{"compound": "rock salt magnesium oxide", "system": "Al_Mg–H_i center, charge state 0, Cs symmetry", "method": "HSE06 at r2SCAN's lattice", "H–Mg separation averaged over 3 neighbours of the defect's hydrogen atom (78-site supercell, single-k-point sampling) [Å]": 1.751, "d_min(Al–O) at the defect (78-atom host supercell, 1 k-point) [Å]": 1.792}